Calculated properties

wurtzite InP, uniaxial strain ε = +1.5% along [1-100]
functional: WC
total energy per atom referenced to zero strain: 1.520 meV per atom
uniaxial tensile stress (negative in compression): 1.329 GPa

Co2MgTa (P4/mmm), +1.6% equibiaxial strain in (001)
functional: PET-OMat-S (machine-learned potential)
total energy per atom referenced to zero strain: 4.033 meV per atom
average in-plane normal stress (+ tensile, − compressive): 2.813 GPa

Ag4CaPd (F-43m), -0.5% equibiaxial strain in (111)
functional: SevenNet-l3i5 (machine-learned potential)
total energy per atom referenced to zero strain: 0.365 meV per atom
average in-plane normal stress (+ tensile, − compressive): -0.599 GPa

Mg2CdZnO4 (I-42m), +2.4% biaxial strain in the (001) plane, other dimensions held
functional: DFT-PBEsol
total energy per atom referenced to zero strain: 11.32 meV per atom
average in-plane normal stress (+ tensile, − compressive): 5.624 GPa

AsNb (I41md), -1% equibiaxial strain in (110)
functional: DFT (LDA)
total energy per atom referenced to zero strain: 4.457 meV per atom
average in-plane normal stress (+ tensile, − compressive): -4.435 GPa

Ag2Ba2S2Se (C2/m), +3% equibiaxial strain in (001)
functional: DFT-r2SCAN
total energy per atom referenced to zero strain: 13.86 meV per atom
average in-plane normal stress (+ tensile, − compressive): 2.481 GPa

ilmenite-type GeMgO3 (R-3), +1.5% equibiaxial strain in (10-10)
functional: DFT-r2SCAN
total energy per atom referenced to zero strain: 4.775 meV per atom
average in-plane normal stress (+ tensile, − compressive): 5.147 GPa

MgPb3Sn2Se6 (P3m1), +1.8% shear strain between [11-20] and [1-100]
functional: DFT-PBEsol
total energy per atom referenced to zero strain: 0.771 meV per atom
tangential stress: 0.520 GPa

ordered Cd0.5Zn0.5S (P-4m2), uniaxial strain ε = -0.8% along [001]
functional: DFT-r2SCAN
total energy per atom referenced to zero strain: 0.231 meV per atom
uniaxial tensile stress (negative in compression): -0.326 GPa

In6O12W (R-3), uniaxial strain ε = -3.6% along [0001]
functional: SevenNet-0 (machine-learned potential)
total energy per atom referenced to zero strain: 9.015 meV per atom
uniaxial tensile stress (negative in compression): -6.317 GPa

As2Ga5N3 (R3m), -2% equibiaxial strain in (10-10)
functional: DFT-r2SCAN
total energy per atom referenced to zero strain: 9.468 meV per atom
average in-plane normal stress (+ tensile, − compressive): -4.904 GPa

Au3Cu (Pm-3m), +2% biaxial strain in the (110) plane
functional: HISS
total energy per atom referenced to zero strain: 6.200 meV per atom
average in-plane normal stress (+ tensile, − compressive): 3.613 GPa